Calculated properties

| crystal | system | theory | remark | result |
|---|---|---|---|---|
| non-crystalline Ga-Zn oxide of metal composition Ga:Zn = 1:5 | O atom (bonded to 2 Ga and 1 Zn at 1.81 to 1.95 Å), defect-free, quenched sample 6 | r2SCAN | such values missed their lab check; a learned potential made the glass | ¹⁷O C_Q 5.28 MHz; quadrupole asymmetry parameter η 0.24 |
| hafnon (HfSiO4) | boron–yttrium defect pair (BSi–YHf), in its lowest form at each charge | HSE06 | the pair may not be bound; not checked against measurements | ΔE_form at ε_vol = -1.5% (hydrostatic), q = -2, EF at VBM 64 meV; ΔE_form at ε_vol = +1.5% (hydrostatic), q = -2, EF at VBM -77 meV; E_form(ε_biax = -2%) − E_form(ε_biax = 0), (001) plane, q = -2, EF = EV 163 meV; E_form(ε_biax = +2%) − E_form(ε_biax = 0), (001) plane, q = -2, EF = EV -235 meV; ΔE_form (-1% strain, uniaxial stress ∥ [100], q = -2, EF at VBM, most stable orientation) 41 meV; ΔE_form (+1% strain, uniaxial stress ∥ [100], q = -2, EF at VBM, most stable orientation) -52 meV |
| Si0.5Ge0.5(100)-(2×1), with one H on each dimer atom | etch step (*Si)2(*SiH)GeF + HF(g) → (*Si)2GeF2 + *SiH2 (HF breaking the Ge-Si dimer bond), at a site where one Ge atom starts bonded to F at 1.76, Si at 2.40, Si at 2.41, Si at 2.45 Å, 1.22 nm² cell | HSE06-D3(BJ)//r²SCAN+rVV10 | r2SCAN+rVV10 missed its lab check on barriers; one random arrangement of the alloy | intrinsic barrier from the adsorbed state 1.70 eV |
| gas-phase protolysis Hf(N(CH3)2)3Cp + CH3OH → Hf(N(CH3)2)3(CH3O) + CpH | - | transition-state theory with Eckart tunneling on PBE0-D3(BJ)//ωB97X-D3(BJ) | the same calculation in ωB97M-V missed its lab check on rates; part of the path wasn't followed, so the barrier may be higher | log₁₀ of the rate coefficient in cm³ molecule⁻¹ s⁻¹ at 100 °C in the high-pressure limit -21.0; log₁₀ of the rate coefficient in cm³ molecule⁻¹ s⁻¹ at 200 °C in the high-pressure limit -19.7; log₁₀ of the rate coefficient in cm³ molecule⁻¹ s⁻¹ at 300 °C in the high-pressure limit -18.9; log₁₀ of the rate coefficient in cm³ molecule⁻¹ s⁻¹ at 400 °C in the high-pressure limit -18.2 |